Simulation summary

According to r²SCAN, La12InSi5 (space group Immm) has a DOS at EF of 0.81 per eV per atom.
According to r2SCAN+rVV10, Y6Te2S (space group C2/m) has an Y-4d N(EF) per eV per Y atom of 0.96, a Te-5s N(EF) per eV per Te atom of 0.014, a Te-5p N(EF) per eV per Te atom of 0.075 and a S-3p N(EF) per eV per S atom of 0.067.
At the r²SCAN level, orthorhombic Zr5Ti (space group Amm2) shows an interband ε2 at 3 eV of 15 and an interband ε2 at 5 eV of 7.8.
According to r²SCAN, orthorhombic BiMgGaS4 (space group Imma) has a bismuth 6s occupation number per atom of 2.0, a Bi 6s-band center vs. VBM (occupied states) of -10.04 eV, a bismuth 6p occupation number per atom of 2.2, a gallium 4s occupation number per atom of 1.0, a Ga 4s-band center vs. VBM (occupied states) of -8.24 eV and a gallium 4p occupation number per atom of 1.6.
At the r2SCAN+rVV10 level, orthorhombic SrLa4As5 (space group Immm) shows a lanthanum 5d occupation number per atom of 1.9, a lanthanum 4f occupation number per atom of 0.2, a La 4f-band center vs. EF (occupied states) of -0.72 eV, an arsenic 4s occupation number per atom of 1.6, an As 4s-band center vs. EF (occupied states) of -9.12 eV and an arsenic 4p occupation number per atom of 4.0.
According to r²SCAN, cubic CaPd12B4 (space group Im-3) has an unscreened plasma frequency of 2.85 eV, a root mean square (RMS) electron velocity on the Fermi surface of 3.79 ×10⁵ m/s and a figure of merit ρ0λ of 25.0 ×10⁻¹⁶ Ω m².
According to r2SCAN+rVV10, monoclinic diindium trisulfide (In2S3) (space group Cc) has a valence-band hole effective mass at an angle of 9° to c of 0.48 m₀, an effective mass of holes in the b direction of 3.8 m₀ and a hole effective mass at 9° from the normal to the bc plane of 6.5 m₀.
According to r²SCAN, hexagonal AcSeF (space group P63/mmc) has a theoretical smallest direct band-gap energy Eg,dir of 2.60 eV and a theoretical SOC-corrected band gap of 2.43 eV.
At the r2SCAN+U level, rhombohedral Sr7CaCoFe7O24 (space group R3m) shows a site-projected magnetic moment of Co of 1.81 μ_B.
According to r²SCAN, orthorhombic Y2Au3Ge (space group Pmm2) has a stiffness coefficient c11 of 114 GPa, a stiffness coefficient c12 of 68.6 GPa, a stiffness coefficient c13 of 53.3 GPa, a stiffness coefficient c22 of 189 GPa, a stiffness coefficient c23 of 119 GPa and a stiffness coefficient c33 of 195 GPa.
At the r2SCAN+rVV10 shifted to the HSE06 gap level, triclinic C6H14N2O2Si (space group P-1) shows a refractive index at 589 nm for light polarized at 34° to a of 1.52, a refractive index at 589 nm in a direction 54° from the b axis of 1.58 and a principal refractive index at 589 nm (axis inclined 27° to c) of 1.70.
According to r2SCAN+rVV10, BaCa2Te3 (space group P-3m1) has a m*_DOS (electrons) of 0.96 m₀, a Nc at 300 K of 2.4e+19 cm^-3, a CB1–CB2 separation of 1.36 eV, a hole effective mass of 0.56 m₀, a density-of-states mass md* for holes of 0.55 m₀ and an effective density of states for holes at T = 300 K of 1e+19 cm^-3.